DFT results

| Compound | Space group | System | Method | Remark | Result |
|---|---|---|---|---|---|
| Mg6SSe5 | C2/m | Se-on-S antisite defect (Se_S) | DD-RSH-CAM | further charges may be stable | (2+/0) transition level above the valence band 0.03 eV; (2+/0) transition level below the conduction band 3.20 eV |
| O8SiZr3 | I-42m | (112) surface plane, top layer O, then O and 2 O, from the bulk band edges | DFT-HSE06 | - | ionization potential 8.1 eV |
| rhombohedral barium bismuthate | R-3 | (0001) surface plane, top layer a half-occupied layer of Bi, then BaO3, from the bulk band edges | DFT-r2SCAN | - | conduction band minimum below the vacuum level 3.3 eV |
| KBi2CuS4 | Cmc21 | Ba on K's site | r²SCAN with HSE06 band edges | - | (+/0) donor level above the valence band 1.50 eV; (+/0) donor level below the conduction band 0.00 eV |
| Hg2S3Zn | Cmc21 | substitutional Eu on the Hg site (Eu_Hg), in the growth that favours it most | r²SCAN with HSE06 band edges | - | E_f(q = +1, EF = E_VBM) 0.56 eV; E_f(q = 0, EF = E_VBM) 0.78 eV; E_f(q = -1, EF = E_VBM) 2.95 eV |
| Cu5Ga2Zn2 | C2/m | (510) surface plane, top layer Ga, then Cu5Zn2 | DFT-r2SCAN | - | E_surf 1.2 J/m2 |
| Cu3Al | P4/mmm | (111) surface, ending in Cu3Al over Cu3Al | DFT-r2SCAN | - | Cu surface-atom displacement along the outward normal, referenced to the slab center -0.03 Å; Al surface-atom displacement along the outward normal, referenced to the slab center 0.12 Å |
| CdZn4S5 | P3m1 | Pm on Cd's site, site 1a at 0 0 0 | DFT-HSE06 | 4f levels left out | (+/0) donor level above the valence band 2.52 eV; (+/0) donor level below the conduction band 0.05 eV |
| bixbyite indium oxide | - | Zr–vacancy complex (Zr_In–V_In) | DFT-HSE06 | the host may rearrange around Zr_In–v_In(+1) | pair binding energy for Fermi energy at mid-gap (energy released on pairing) 0.53 eV |
| Cu3Au-type Pt3Sc | - | (100) surface plane, top layer 2 Pt, then ScPt | DFT-r2SCAN | - | vacuum work function 5.1 eV |
| Sc7Si2Te2 | Imm2 | (010) surface, ending in Sc over Sc and Sc | DFT-r2SCAN | - | vacuum work function 3.4 eV |
| FeSi64 | P-43m | (110) surface plane, top layer 16 Si, then FeSi16, from the bulk band edges | DFT-HSE06 | - | conduction band minimum below the vacuum level 4.4 eV |
| B4CaO12Sc3 | R32 | (10-11) surface plane, top layer a half-occupied layer of O, then O and Sc and, on the other side, top layer a half-occupied layer of O, then O and O | DFT-r2SCAN | - | mean surface excess energy per unit area 0.64 J/m2; average tensile surface stress (τ11 + τ22)/2 1.6 N/m |
| Ag3Zn5 | Cmmm | (001) surface plane, top layer AgZn3, then Ag2Zn2 | DFT-r2SCAN | - | vacuum work function 4.5 eV |
| AgBaSb | P63/mmc | substitutional Sr on the Ag site (Sr_Ag) | r²SCAN+rVV10 with HSE06 band edges | - | number of unpaired spins in charge state +1 0.00; number of unpaired spins in charge state 0 1 |
| gallium arsenide | - | S–Zn complex (S_As–Zn_Ga) | DFT-r2SCAN | - | lowest calculated energy vs. the NN pair (charge 0, separation 4.7 Å) 0.32 eV |